wurtzite ZnO [P63mc], As on Zn's site, net spin 0 μB at charge +3 and 1 μB at charge +2 by HISS (remark: one charge is never the lowest (negative U); such barriers missed their lab check, and real ones can be far lower) -> classical capture barrier from the configuration-coordinate curves (hole capture at charge +2) 0.13 eV
gas-phase formation of Ta(CH$_3$)$_4$I and Al(CH$_3$)$_2$I from Ta(CH$_3$)$_3$I$_2$ and Al(CH$_3$)$_3$ via ligand exchange by transition-state theory with Eckart tunneling on ωB97M-V//ωB97X-D3(BJ) (remark: not checked against measurements; a lower saddle may exist; overstated, as the saddle lies below the reactants) -> log10 of the reaction probability per collision (100 °C, high-pressure limit) -4.7, log10 of the reaction probability per collision (200 °C, high-pressure limit) -4.9, log10 of the reaction probability per collision (300 °C, high-pressure limit) -5.1, log10 of the reaction probability per collision (400 °C, high-pressure limit) -5.1
aqueous cleavage of the Si-P bond of SiF3-PH2 (a cluster model of phosphorus-doped silicon) by HF, 3 additional explicit water molecules, 1 M etchant, associative mechanism by ωB97M-V/SMD//B3LYP-D4 (remark: this method missed its lab check) -> Gibbs energy of the third intermediate relative to the separated reactants (adduct, 25 °C) -67.8 kJ/mol, Gibbs energy of the fourth transition state relative to the separated reactants (Si-P breaks and H transfer, 25 °C) -49.8 kJ/mol, Gibbs energy of the product complex relative to the separated reactants (25 °C) -88.1 kJ/mol
a single Au adatom on W(110) under 3% of biaxial compression by transition-state theory on RPBE with r2SCAN+rVV10's prefactor (remark: not checked against measurements) -> rate per path of hopping in the easiest direction (25 °C) 2.9e+08 s⁻¹, rate per path of hopping in the easiest direction (100 °C) 1.3e+09 s⁻¹, rate per path of hopping in the easiest direction (250 °C) 7.2e+09 s⁻¹, rate per path of hopping in the easiest direction (400 °C) 1.8e+10 s⁻¹
amorphous 10:1:1 indium-gallium-zinc oxide, O atom (bonded to 3 In and 1 Zn at 1.99 to 2.29 Å), quenched structure 6, no defects by r2SCAN (remark: such values missed their lab check; a learned potential made the glass) -> quadrupole coupling C_Q of ¹⁷O 2.06 MHz, field-gradient asymmetry η 0.79
a-Ga-Zn-O (cation ratio Ga:Zn = 1:2), O atom (bonded to 1 Ga and 3 Zn; 3.61 Å from the defect) at interstitial H (charge +1; as a hydroxyl; nearest metals Zn at 2.4 Å, Zn at 2.5 Å, Ga at 2.6 Å, Zn at 2.7 Å and Ga at 3.4 Å) by r2SCAN (remark: not checked against measurements; a learned potential made the glass; includes a lasting rearrangement of the glass; without the cell's charged background, about 0.2 eV higher per unit of positive charge; with the core hole its sign may differ) -> initial-state O 1s binding-energy shift (relative to its element's mean in the defect-free film) 0.41 eV, initial-state O 1s binding-energy shift (relative to the same atom without the defect) 0.16 eV
SiH$_3$Cl(ads) → SiH$_2$Cl(ads) + H(ads) on iPr-amd-precovered (1.3 nm⁻²) Co/Si-terminated CoSi(100), 1.56 nm² cell, iPr-amd: N,N'-diisopropylacetamidinate by optB88-vdW//rev-vdW-DF2 (remark: the same calculation in rev-vdW-DF2 missed its lab check on clean surfaces' barriers; the clean surface's value is doubtful; the clean surface's cell may differ in width) -> energy of the transition state less that on the clean surface, both relative to the gas -0.21 eV
bare NiSi(010), in the setting Pnma, whose b is the shortest axis, N atom (bonded to 3 C, and to Si of the surface) of intact adsorbed NMe3, coverage 0.89 per nm² by RPBE ΔSCF on r2SCAN+rVV10 geometries (remark: its lab check passed, but had no case like this; the thin slab distorts; the surface is metastable, as it has a lower form) -> core-level N 1s binding energy (from the Fermi level, calibrated to one measured line) 401.11 eV
hydroxylated (-111) face of monoclinic-phase HfO$_2$ bearing 2.3 terminal and 2.3 bridging OH groups per square nanometer, O atom (in C3H7AlO; bonded to C and Al, and to Hf of the surface) of the adsorbed product of the step O-H* + O-AlMe(OiPr)* → (O)2Al(OiPr)* + CH4 (earlier: AlMe2(OiPr) monomer binds at O-H and loses Me as CH4), areal coverage of 0.76 per square nanometer by r2SCAN on r2SCAN+rVV10 geometries (remark: the product may have lower forms) -> Bader charge of O (ground state) -1.37 e, Bader charge of O (with the core hole, counting its charge) -0.80 e, adsorbate's gain of Bader electrons with the core hole (which overstates the charge transfer) 0.20
two α-In$_2$Se$_3$-type Al$_2$Te$_3$ layers, the upper one fourfold side down and the lower one fourfold side up, sliding from AcBbA BcCaB to AcBbA CaAbC stacking, stacking listed bottom to top, anions in uppercase by LDA (remark: not checked against measurements; a change to the β form may be easier than sliding) -> sliding barrier 19.70 meV per unit cell, sliding barrier per area 1.397 meV/Å²
layered hexagonal GaN co-doped with 16.7 cat% Mg and 16.7 cat% Hf, held flat, epitaxially strained to the (0001) plane of the wurtzite phase at +2% biaxial strain, single Ga$_{32}$Mg$_8$Hf$_8$N$_{48}$ SQS by r2SCAN+rVV10 -> volume per cation site 22.88 Å³, c/a ratio 1.414, mean in-plane stress (positive if tensile) -9.7 GPa
Ti$_2$AlC [P6$_3$/mmc, hexagonal], Rh$_{\mathrm{Ti}}$ center by optB86b-vdW on r2SCAN geometries (remark: not checked against measurements) -> solution energy (against bulk Rh and bulk Ti) 1.32 eV
Zr(NEtMe)4 adsorbed on Si(100)-(2×1), with one NH2 and one H on each dimer, and every NH2 on the same side of the row, coverage 0.42 per nm², intact by r2SCAN+rVV10 (remark: not checked against measurements) -> adsorption energy (negative if bound) -0.95 eV
bare In0.5Ga0.5As(110), Cl atom (bonded to Mo) of intact adsorbed MoO2Cl2, coverage 0.69 per nm² by r2SCAN ΔSCF on r2SCAN+rVV10 geometries (remark: its lab check passed, but had no case like this; the alloy is an ordered stand-in; less sure, as electrons probably drifted into a level that the hole pulls down) -> core-level Cl 2p3/2 binding energy (from the vacuum level of the adsorbate-free surface, calibrated to one measured line) 203.49 eV
hydroxylated α-cristobalite SiO$_2$(101) (single silanols, 4.9 OH/nm²), band of the Si-O stretch of OH bonded to Hf and Si (mixed with the torsion of OH bonded to Si; 2 modes per cell) at the reacting site before the step Hf-O-H* + Ti(OMe)4 → Hf-O-Ti(OMe)3* + MeOH (earlier: HfCl4 binds at O-H and loses Cl as HCl, then H2O replaces the grafted group's Cl with OH, releasing HCl (three times)), cell area 1.6 nm² by PBEsol (remark: not checked against measurements; rough, from few k-points) -> infrared intensity (per cell, summed over both in-plane directions) 270 km/mol
amorphous In-Ga oxide (In:Ga = 1:1), O atom (neighbours Ga at 1.92 Å (which has 4 O), In at 2.15 Å (5 O), In at 2.25 Å (6 O), In at 2.34 Å (6 O); 3.96 Å from the defect) at an O vacancy (charge +2; the missing O was bonded to 1 In and 2 Ga; nearest metals Ga at 2.1 Å, In at 2.3 Å, Ga at 2.4 Å, Ga at 3.0 Å and In at 3.5 Å), 1 eV broadening, energy scale calibrated to ZnO's measured peak by r2SCAN with a full core hole (remark: such values missed their lab check; a learned potential made the glass) -> onset of the O K-edge absorption (where the cross-section reaches 0.25 Mb) 531.86 eV, centroid of the O K-edge absorption (over 528 to 548 eV) 538.09 eV, peak energy of the O K-edge absorption (1st of 2 peaks) 534.1 eV, peak energy of the O K-edge absorption (2nd of 2 peaks) 537.8 eV
Ca/W co-substituted HfO$_2$ (monoclinic, P21/c) with cation fractions of 6.25% and 6.25%, respectively, cell and ions relaxed to zero stress, single Hf$_{28}$Ca$_2$W$_2$O$_{64}$ SQS cell by r2SCAN+rVV10 -> monoclinic angle 99.2 degrees, volume per cation site 34.33 Å³
wurtzite Al0.67Sc0.33N with Si on 2.08% of the cation sites and C on 2.08% of the anion sites, stress-free, one quasi-random Al31Sc16SiCN47 cell by r2SCAN+rVV10 -> mean internal parameter u 0.3961
inward diffusion of H at the Rh(100) surface, the most weakly bound atom of an adsorbed layer of 10.4 H atoms/nm² (6 per cell), with the others left on the surface, from its most stable site up to 2.15 Å deep to that 2.15 to 4.3 Å deep, no tunneling by rev-vdW-DF2 + harmonic transition-state theory (remark: not checked against measurements; the saddle leads to a state with another adatom moved) -> log10 of the rate constant in s⁻¹ (200 °C) 8.1, log10 of the rate constant in s⁻¹ (300 °C) 8.9, log10 of the rate constant in s⁻¹ (400 °C) 9.5
Ge–Ge bond rupture on H₂O attack in aqueous medium (germanium represented by the cluster Ge(GeH$_3$)(OH)$_2$–GeH$_3$), 1 extra explicit H2O, pure water, direct path, no adduct by r2SCAN-D4/SMD//B3LYP-D4 (remark: this method missed its lab check) -> Gibbs energy of the reactant complex relative to the separated reactants (25 °C) 9.3 kJ/mol, Gibbs energy of the transition state relative to the separated reactants (Ge-O forms, Ge-Ge breaks and H transfer, 25 °C) 146.0 kJ/mol, Gibbs energy of the product complex relative to the separated reactants (25 °C) 4.7 kJ/mol
gas-phase reaction BCl(OCH$_3$)$_2$ + CH$_3$OH → B(OCH$_3$)$_3$ + HCl by ωB97X-D3(BJ) -> B-Cl distance (reacting bond in the first reactant) 1.78 Å, B-Cl Mayer bond order (reacting bond in the first reactant) 1.20, Hirshfeld charge on the B in the first reactant 0.26 e, H-O distance (reacting bond in the second reactant) 0.96 Å, H-O Mayer bond order (reacting bond in the second reactant) 0.98
F-43m GaSb containing 5.5×10²⁰ cm⁻³ of B_Ga defects (3.12% of Ga sites), periodically arranged neutral impurities, cell dimensions from r2SCAN+rVV10 for the undoped crystal, no spin-orbit interaction by r2SCAN (remark: not checked against measurements) -> theoretical band gap of the undoped host 0.506 eV
shorted capacitor of monoclinic (P21/c) ZrO2 (001) between Ni(001) electrodes, 8 cation planes thick, polar-phase lattice imposed, twofold axis a aligned with the polar phase's long axis, fcc nickel strained to the film, atomically sharp single-domain model by RPBE on r2SCAN+rVV10 geometries (remark: the same calculation in HSE06 missed its lab check) -> electron barrier (mean of both interfaces) 1.00 eV, hole barrier (mean of both interfaces) 2.77 eV
(010)-oriented YF$_3$ surface, reaction Y(CO)* + 3 F* → Y vacancy + YF3(CO)(g) at a top Y atom (originally bonded to 8 F), 1.66 nm² surface cell by RPBE//r2SCAN+rVV10 (remark: not checked against measurements) -> desorption energy of the etch product 3.14 eV
Ru(0001)-(2×2) with 0.25 ML of O in hcp sites, C atom (bonded to H, 2 C and Ni; one of 4 alike) of intact adsorbed NiCp2, areal coverage of 0.99 per square nanometer by PBEsol ΔSCF on r2SCAN+rVV10 geometries (remark: its lab check passed, but had no case like this; partly dissociated, with a bond stretched by over 18%) -> core-level C 1s binding energy (from the Fermi level, calibrated to one measured line) 283.71 eV
OsAl [Pm-3m, cubic], migration of the phosphorus interstitial, highest TS for 3D diffusion, P coordination: 3 Al + 6 Os, off-lattice host Al by r2SCAN -> shortest P-Al distance 2.07 Å, shortest P-Os distance 2.14 Å, distance of P from the nearest ideal Al site (a vacated one) 1.07 Å, length of P's hop 2.12 Å
a-Ga-Zn-O (cation ratio Ga:Zn = 1:5), O atom (neighbours Ga at 1.89 Å (which has 4 O), Zn at 1.97 Å (3 O), Zn at 2.06 Å (4 O), Zn at 2.28 Å (5 O); 2.22 Å from the defect) at an O vacancy (charge +2; the missing O was bonded to 4 Zn; nearest metals Zn at 2.1 Å, Zn at 2.4 Å, Zn at 2.6 Å, Zn at 3.0 Å and Ga at 3.2 Å) by LAK ΔSCF on r2SCAN geometries (remark: not checked against measurements; a learned potential made the glass; includes a lasting rearrangement of the glass; without the cell's charged background, about 0.2 eV higher per unit of positive charge) -> core-level O 1s binding-energy shift (relative to its element's mean in the defect-free film) 0.79 eV
A-type lanthanum sesquioxide, N$_{\mathrm{O}}$-Zr$_{\mathrm{La}}$, charge +1, spin 1/2, on the O site with 6 La at a mean 2.73 Å, about C1 symmetry, nucleus: La with 7 O at 2.35 to 2.79 Å, 4.85 Å from the atom with the most spin by PBEsol on HSE06 geometries (remark: this charge is never the stable one; the isotropic part lacks core polarization) -> isotropic ¹³⁹La hyperfine coupling a 12.0 MHz, axial ¹³⁹La hyperfine coupling b (A∥ = a + 2b) 2.59 MHz
amorphous In-Ga-Zn oxide (In:Ga:Zn = 3:2:1), In atom (with a share of the trapped electrons; neighbours O at 2.10, 2.20, 2.27, 2.40 and 2.53 Å; nearest metal In at 3.00 Å; 1.9 Å from the defect) at an O vacancy (charge 0; the missing O was bonded to 3 In and 1 Ga; nearest metals In at 1.9 Å, In at 2.1 Å, In at 2.4 Å, Ga at 2.4 Å and Ga at 3.7 Å) by LAK ΔSCF on r2SCAN geometries (remark: not checked against measurements; a learned potential made the glass; it may ionize in a larger cell) -> core-level In 3d binding-energy shift (relative to its element's mean in the defect-free film) -0.77 eV
CO adsorbed on Si-terminated tetragonal MoSi2(112) precovered with 9.7 CO per nm², surface cell area 1.24 nm² by r2SCAN+rVV10//rev-vdW-DF2 (remark: the same calculation in rev-vdW-DF2 missed its lab check on clean surfaces; the surface itself rearranges; the layer rearranges into a lower form than its reference; the layer has a lower arrangement that the search missed; may include a further rebuilding of the surface) -> adsorption energy (negative if bound) 0.16 eV, change in adsorption energy from the clean surface (positive if weaker) 0.88 eV
transition state of the gas-phase ligand exchange MoO2(acac)2 + BCl3 → MoO2(acac)Cl + BCl2OC(CH3)(CHC(CH3)(O)), singlet path; acac: acetylacetonate by ωB97X-D3(BJ) -> B-O distance (forming bond) 1.37 Å, B-O Mayer bond order (forming bond) 1.26
bare monoclinic ZrO2(-111), surface O atom (bonded to H and 2 Zr; donating an H bond to S; 0.1 Å above the adsorbate-free surface's top heavy atom) beside reacted MeSH (split into CH3S (on Zr) and H (on O)), coverage 0.75 per nm² by PBEsol ΔSCF on r2SCAN+rVV10 geometries (remark: its lab check passed, but had no case like this; other products may be lower) -> core-level O 1s binding energy (from the vacuum level of the adsorbate-free surface, calibrated to one measured line) 536.53 eV, core-level O 1s binding-energy shift (relative to the substrate's own line) 1.19 eV